gas-phase oxidative addition MoHCp(CO)2 + CH4 → MoH2(CH3)Cp(CO)2
functional: ωB97X-D3(BJ)
Mo Hirshfeld charge (first reactant): 0.36 e
reacting C-H bond distance in reactant 2: 1.10 angstrom
Mayer bond order (MBO) of the reactive C–H bond in the second reactant: 1.00
q(C) (Hirshfeld, second reactant): -0.17 e

oxidative addition reaction Mo(CO)5 + HBr → MoHBr(CO)5 in the gas phase
functional: ωB97X-D3(BJ)
Mo Hirshfeld charge (first reactant): 0.27 e
reacting Br-H bond distance in reactant 2: 1.42 angstrom
Mayer bond order (MBO) of the reactive Br–H bond in the second reactant: 0.99
q(Br) (Hirshfeld, second reactant): -0.10 e

the gas-phase reaction Mo(MeCp)(CO)(NO) + Si(OH)(OSiH3)3 → MoH(OSi(OSiH3)3)(MeCp)(CO)(NO), second reactant: a molecular model of a lone silanol; surface modeled: silica
functional: ωB97X-D3(BJ)
Mo Hirshfeld charge (first reactant): 0.43 e
reacting H-O bond distance in reactant 2: 0.96 angstrom
Mayer bond order (MBO) of the reactive H–O bond in the second reactant: 0.93